Simulation summary

cluster of 5 Fe atoms on pristine, unpassivated wurtzite ZnO(101̄0), putative global minimum, unreacted with the surface / r²SCAN+rVV10 (remark: this method missed its lab check) / E_b/n relative to isolated adatoms (positive = attractive) 0.70 eV / energy cost of splitting off one atom as an isolated adatom 1.13 eV / formation energy per atom relative to the bulk metal 1.56 eV / binding energy per atom relative to free atoms (positive = bound) 3.33 eV
β-Ga₂O₃(010) slab with a fluorinated surface holding 11.6 F per nm², ligand transfer F* + AlCl2(CH3) → Cl* + AlFCl(CH3), which hands Cl to a top Ga atom (originally bonded to 3 F and 2 O), 1.37 nm² surface cell / rev-vdW-DF2//r²SCAN+rVV10 (remark: r2SCAN+rVV10 missed its lab check on barriers; a higher saddle may lie on the way; a lower path may exist; a more strongly bound state lies off this path; the surface is metastable, as it has a lower form) / overall energy barrier, desorption included (largest energy rise from any state to any later state) 1.59 eV
a-GaZnO (Ga:Zn = 1:1), Ga atom (bonded to 4 O; to 5 O without the defect; 3.90 Å from the defect) at an O vacancy (charge 0; the missing O was bonded to 2 Ga and 1 Zn; nearest metals Ga at 1.5 Å, Ga at 1.7 Å, Ga at 3.5 Å, Ga at 3.6 Å and Zn at 3.6 Å) / LAK on r²SCAN geometries (remark: such values missed their lab check; a learned potential made the glass; includes a lasting rearrangement of the glass) / ⁷¹Ga NMR quadrupolar coupling parameter C_Q -20.2 MHz
WSi2 (space group I4/mmm), stoichiometric crystal / PBEsol + transition-state theory with r²SCAN vibrations (remark: the same calculation in r2SCAN missed its lab check on diffusion in compounds; may not be converged with the cell's size; a lower path may exist) / E_a of W net-transport diffusivity (not tracer) at 300 °C, ⊥ c 6.35 eV / log10 of the mass-transport (not tracer) diffusion coefficient of W in cm²/s at 100 °C in the basal plane -84.9 / log10 of the mass-transport (not tracer) diffusion coefficient of W in cm²/s at 300 °C in the basal plane -55.0 / log10 of the mass-transport (not tracer) diffusion coefficient of W in cm²/s at 400 °C in the basal plane -46.7
4H-SiC with SiO₂ films on its polar faces, added Cl atom (bonded to 1 Si at 2.01 Å; 5.5 Å into the amorphous SiO2 from the interface at the Si face (0001) of 4H-SiC) at a Si dangling bond (backed by three O) with added Cl (charge 0; 5.0 Å into the amorphous SiO2 from the interface at the Si face (0001) of 4H-SiC) in a stack / PBEsol ΔSCF on HSE06 geometries (remark: atoms' shifts narrowly missed their lab check; one small model of the interface) / Cl 2p3/2 XPS peak position in binding energy (4H-SiC VBM at zero, calibrated to one measured peak) 198.68 eV
the gas-phase dissociation Co(CO)2(NO)(PMe3)⁺ → Co(CO)(NO)(PMe3) + CO⁺ / ωB97M-V//ωB97X-D3(BJ) (remark: not checked against measurements; spin-contaminated) / dissociation energy at 0 K 8.75 eV
WCl₅ adsorbed on germanium (100)-(2×1) terminated with one Cl per dimer atom, molecular adsorption, coverage 0.78 nm⁻² / ωB97M-V//r²SCAN+rVV10 (remark: not checked against measurements) / ΔE_ads (negative means binding) -0.45 eV
c-boron arsenide, hydrogen in an interstitial position (Hᵢ), N↑ − N↓ equivalent to 1 μB at q = 0 and 0 μB at q = -1, higher-lying local minimum at q = -1 / HISS (remark: such values missed their lab check) / emission bandwidth at 0 K for electron capture by a center of charge 0 0.13 eV / spectral width of the emission at T = 0 K (h⁺ capture, initial q = -1) 0.17 eV
W diffusion along the coincidence interface of Ru(0001) with Al-terminated α-Al2O3(0001), coincidence-site match of 3:1 surface cells, θ = 30°, Al₂O₃ strain -1.6%, -1.6% / r2SCAN (remark: this method missed its lab check; an idealized interface; not relaxed in its magnetic state; the cell's two interfaces act on each other across the thin layer) / E_m of the substitutional W–Ru vacancy pair along [21̄1̄0] 2.36 eV / E_m of the substitutional W–Ru vacancy pair along [011̄0] 2.36 eV
reaction W((CH3)3CN)* → W(CH3C(CH2)(CH3)N)* + H* on W(110) / rev-vdW-DF2 (remark: the barrier may be too low, as DFT didn't follow the whole path) / ν_imag of the transition state (magnitude, slab frozen) 868 1/cm / q_ads(TS), net Bader charge -1.09 e / E_ZPE(TS) − E_ZPE(IS) -0.13 eV
Si–Ge bond oxidation reaction between Si(OH)₃-GeH₃ (cluster representation of SiGe) and the aqueous H₂O₂/HF system, 1 mol dm⁻³ preassociated etchant, 3 further water molecules treated explicitly, oxidation in more than one elementary step / ωB97M-V/C-PCM//B3LYP-D4 (remark: this method missed its lab check) / ΔG_RC relative to isolated reactants (T = 25 °C) 16.4 kJ mol⁻¹ / free energy of the adduct intermediate relative to the isolated reactants at 25 °C 70.7 kJ mol⁻¹ / Gibbs free energy of TS2 relative to separated reactants (Ge–O formation, Si–Ge cleavage, O–O cleavage and 3 H transfers, 25 °C) 104.5 kJ mol⁻¹ / relative free energy of the product complex (PC) at 25 °C, with the sum of the isolated reactants set to zero -483.6 kJ mol⁻¹
rock-salt magnesia, vacancy-titanium pair (V_Mg–Ti_Mg), charge -1, spin 1/2, about Cs symmetry, nucleus: Mg with 6 O at 2.09 to 2.12 Å, 3.04 Å from the atom with the most spin, mean of 2 alike / PBEsol on HSE06 geometries / magnesium-25 quadrupole coupling constant eQV_zz/h -0.92 MHz / local spin population from Voronoi analysis 0.003 electrons
single Si atom on free-standing monolayer 1H-WSe₂ with two Se vacancies, one per face, as close together as possible / transition-state theory on HSE06-D3(BJ) on r²SCAN+rVV10 geometries (remark: not checked against measurements; bonds of the sheet break open; only between two bound sites, not for getting free; leaving the opening costs more; rough, by a factor of ten or more; no tunnelling) / log10 of the hopping rate in 1/s over the barrier through the sheet, from the landing position at 25 °C -17.2 / log10 of the hopping rate in 1/s over the barrier through the sheet, from the landing position at 400 °C -0.4
monolayer Al₂SSe₂ in the α-In₂Se₃ structure with atomic sequence S–Al–Se–Al–Se from bottom to top, homogeneous switching at fixed cell, polar state with the fourfold cation beneath / LDA (remark: not checked against measurements) / barrier for switching out of the polar form 99.01 meV per 5-atom cell / switching barrier, reversed → polar form 45.04 meV per 5-atom cell
amorphous In-Ga oxide (In:Ga = 1:1), Ga atom (with a share of the trapped electrons; neighbours O at 1.90, 1.92 and 1.94 Å; nearest metal In at 2.65 Å; 1.74 Å from the defect) at an O vacancy with one H 3.2 Å away (charge -1; as H on metal; the missing O was bonded to 1 In and 2 Ga; the metals nearest to the vacant site are In at 1.7 Å, Ga at 1.7 Å, Ga at 2.2 Å, Ga at 2.6 Å and Ga at 3.5 Å) / LAK ΔSCF on r²SCAN geometries (remark: not checked against measurements; a learned potential made the glass; metals trap two of the electrons, and in HSE06 such forms are almost never as stable as charge +1; includes a lasting rearrangement of the glass; without the cell's charged background, about 0.2 eV higher per unit of positive charge) / ΔBE(Ga 2p) relative to the Ga mean in the defect-free film -0.56 eV
silicon-I, tellurium-germanium pair (Te_Si–Ge_Si), net magnetization 1 μB (q = +1), 0 μB (q = 0) / HISS (remark: depends on the cell's size; such values missed their lab check) / vertical PL energy, conduction band electron captured by the defect at q = +1 0.10 eV / vertical excitation energy from the defect level to the CBM, initial charge state 0 0.13 eV / vertical PL energy, valence band hole captured by the defect at q = 0 1.29 eV / vertical photoionization energy for hole emission from charge state +1 1.32 eV
a-GaZnO (Ga:Zn = 1:5), Ga atom (bonded to 4 O; 2.95 Å from the defect) at an O vacancy holding one H (charge +1; as H on metal; the missing O was bonded to 4 Zn; nearest metals Zn at 1.9 Å, Zn at 2.0 Å, Zn at 2.0 Å, Zn at 2.4 Å and Zn at 3.1 Å) / r2SCAN (remark: such values missed their lab check; a learned potential made the glass) / ⁷¹Ga NMR quadrupolar coupling parameter C_Q 12.3 MHz / η_Q 0.46
gaseous LaHEt2, name: diethylhydridolanthanum / binary-encounter-Bethe (BEB) theory on G0W0 levels//ωB97X-D3(BJ) (remark: not checked against measurements) / total electron impact ionisation cross-section at 8 eV 0.0275 Å² / total electron impact ionisation cross-section at 10 eV 1.54 Å² / total electron impact ionisation cross-section at 12 eV 3.04 Å² / total electron impact ionisation cross-section at 15 eV 5.60 Å² / total electron impact ionisation cross-section at 20 eV 9.99 Å² / total electron impact ionisation cross-section at 30 eV 15.7 Å²
monoclinic HfO2 (space group P21/c), Pd on Hf's site, charge +2, spin 1, about C1 symmetry, nucleus: O with 3 Hf at 2.06 to 2.12 Å, 4.68 Å from the atom with the most spin / HSE06 / ¹⁷O Fermi contact term -6.55 MHz / ¹⁷O anisotropic HFCC A_aniso (A∥ = A_iso + 2A_aniso) -7.79 MHz / oxygen-17 quadrupole coupling constant (QCC) -0.77 MHz / quadrupolar asymmetry parameter η_Q 0.88 / local spin population from Voronoi analysis 0.091 electrons / s-orbital spin population in the atom's PAW sphere 0.002 electrons
4H-silicon carbide (space group #186), ruthenium incorporated on the silicon sublattice (Ru_Si), h configuration on the Si sublattice, M(q = +1) = 1 μ_B, M(q = 0) = 0 μ_B / r2SCAN (remark: such values missed their lab check) / energy released on relaxing charge state +1 from the equilibrium geometry of charge state 0 to its own 0.22 eV / Huang–Rhys factor S for relaxation in charge state +1 from the geometry of charge state 0 2.7 / effective vibrational quantum ħΩ at charge +1 along the generalized coordinate Q between charge states +1 and 0 69 meV / energy released on relaxing charge state 0 from the equilibrium geometry of charge state +1 to its own 0.22 eV / Huang–Rhys factor S for relaxation in charge state 0 from the geometry of charge state +1 2.7 / effective vibrational quantum ħΩ at charge 0 along the generalized coordinate Q between charge states +1 and 0 71 meV
α-cristobalite SiO2(101) with 4.9 single silanols per nm², band of the symmetric Si-C stretch of CH3 bonded to Si (one mode per cell) at the reacting site after the step O-H* + SiMe3(NEt2) → O-SiMe2(NEt2)* + CH4, 1.6 nm² cell / PBEsol (remark: the product may have lower forms) / mean length of the bonds involved in the stretch 1.859 angstrom
a-InGaO (In:Ga = 2:1), In atom (bonded to 6 O; to 7 O without the defect; 2.47 Å from the defect) at an O vacancy (charge +2; the missing O was bonded to 4 In; nearest metals In at 2.2 Å, In at 2.3 Å, In at 2.3 Å, In at 2.5 Å and In at 3.6 Å) / HSE06 on r²SCAN geometries (remark: such values missed their lab check, which had only other elements; a learned potential made the glass) / ¹¹⁵In NMR quadrupolar coupling parameter C_Q -168 MHz
ZrSi2 (space group Cmcm), Ge on Zr's site, rich limits set by the pure elements or spontaneous vacancies, ignoring other compounds / PBEsol on r²SCAN geometries (remark: not checked against measurements) / defect formation energy of dissolved Ge, Zr-rich chemical potentials, bulk Ge reference 4.34 eV / defect formation energy of dissolved Ge, Si-rich chemical potentials, bulk Ge reference 2.06 eV
Al(C₂H₅)₂F adsorbate on the Al/Ru-terminated RuAl(110) facet / rev-vdW-DF2 / minimum adsorbate–surface Al–Ru distance 2.51 angstrom / shortest Al(adsorbate)–Al(surface) bond length 2.74 angstrom / minimum adsorbate–surface C–Ru distance 2.28 angstrom / minimum adsorbate–surface H–Ru distance 1.99 angstrom / minimum adsorbate–surface F–Al distance 2.01 angstrom / d_max(Al-C) within the adsorbate 2.36 angstrom
reaction Mo(PhMe)2* → Mo(PhMe)* + PhMe* on Mo(110) precovered with 9.1 H per nm², surface cell area 1.75 nm² / harmonic transition-state theory on RPBE//rev-vdW-DF2 (remark: the path may rise further; only an estimate, as no saddle converged; may be too fast, as any rise to the separated fragments isn't counted; the reactant is unbound in this method, so this means little) / log10 of the forward rate constant in s⁻¹ at 200 °C 5.0 / log10 of the forward rate constant in s⁻¹ at 300 °C 6.2 / log10 of the forward rate constant in s⁻¹ at 400 °C 7.1
bare Nb(110), ordered monolayer of the thiol C18H38S (R-SH → RS* + ½ H2, R = octadecyl) / rev-vdW-DF2 (remark: this kind of calculation missed its lab check) / surface coverage that minimizes the energy per molecule (out of 3.72, 4.34 and 5.21) 4.34 molecules/nm²
interstitial In near the interface of amorphous Al2O3 on amorphous InGa3Zn2O8, 2.8 Å into the amorphous InGa3Zn2O8 from interface 1, bonded to 6 O at charge +3, bonded to 1 Ga + 3 O at charge +1 / HSE06 (remark: one site in one model; the glass itself may hold the carrier; includes a wider rearrangement of the stack; not converged with the cell's size; this method missed its lab check) / +3/+1 trap level above the valence band edge of amorphous InGa₃Zn₂O₈ 2.76 eV / CTL (+3/+1) depth below the a-InGa₃Zn₂O₈ CBM 0.10 eV / +3/+1 trap level above the valence band edge of amorphous Al₂O₃ 2.51 eV / CTL (+3/+1) depth below the a-Al₂O₃ CBM 2.92 eV
HfO₂/N-incorporated SiO₂ on (001) silicon, Hf atom (bonded to 5 O at 1.94 to 2.29 Å and 1 N at 2.19 Å; 1.7 Å into the amorphous HfO2 from the SiO2/HfO2 interface nearest the channel's upper face) in a stack / r²SCAN ΔSCF on HSE06 geometries (remark: atoms' shifts narrowly missed their lab check; one small model of the interface; a final state kept from drawing electrons into an empty level; the frozen core made Hf's shifts 21% too large in test molecules) / ΔBE(Hf 4f) vs. the amorphous HfO₂ interior mean -0.08 eV
parallel bilayer of H-WTe2 on ZrS2 in AbC CaC stacking, registry given bottom first, anions in caps, strained to a shared lattice constant a / optB86b-vdW (remark: not checked against measurements; rough, as the gap is nearly or fully closed) / electrostatic potential offset between vacuum plateaus (top minus bottom) 630.7 mV
bare Pd(111), surface Pd atom (bonded to 9 Pd, and to C of the adsorbate; 0.2 Å above the adsorbate-free surface's top heavy atom; one of 2 alike) beside reacted GaEt3 (split into C2H5Ga (on Pd) and 2 × C2H5 (on Pd)), coverage 0.95 per nm² / r²SCAN ΔSCF on r²SCAN+rVV10 geometries (remark: its lab check passed, but had no case like this; other products may be lower) / Pd 3d5/2 BE (vs. E_F, one-point calibration to experiment) 335.93 eV / palladium 3d5/2 core-electron binding energy shift (ΔCEBE) from the same level in the substrate 0.85 eV / Pd 3d5/2 initial-state shift vs. the substrate line 0.31 eV / final-state contribution to the Pd 3d5/2 core-level shift relative to the substrate peak 0.54 eV
CH₂CCHCHCHCCH/Rh(100) / detailed balance with unit sticking on r²SCAN+rVV10//rev-vdW-DF2 (remark: the same calculation in rev-vdW-DF2 missed its lab check on binding energies) / desorption rate constant at 200 °C, log10(k/s⁻¹) -56.7 / desorption rate constant at 300 °C, log10(k/s⁻¹) -43.0 / desorption rate constant at 400 °C, log10(k/s⁻¹) -33.4
an adatom of Cl on the S face on free-standing monolayer WSSe (Janus 2H) / HSE06 / stable charge state at midgap Fermi level 0.00 e / maximum stable charge state 1 e / lowest accessible stable charge state q -1 e